Simulation summary

crystal; space group; case; theory; result
RuPtAgAl; P-43m, cubic; -; GGA-PBEsol; "crystallographic density D_x 12.24 g/cc; mean nearest-neighbour (NN) spacing 2.657 Å; lattice parameter along the a axis 6.160 Å"
Mg3ZnS4; C2/m; +2.4% biaxial strain in the (010) plane; HSE06@PBE; calculated E_gap 2.48 eV